1. interstitial H near the interface of orthorhombic HfO2(100) on amorphous SiO2, 0.9 Å into the amorphous SiO2 from interface 1, bonded to 1 O at charge +1, bonded to 1 Si at charge -1, Fermi level at the VBM of orthorhombic HfO2, against H2 molecules: HSE06 hybrid DFT (remark: one site in one model; not checked against measurements) formation energy for a defect charge of +1 -3.72 eV, formation energy for a defect charge of -1 4.30 eV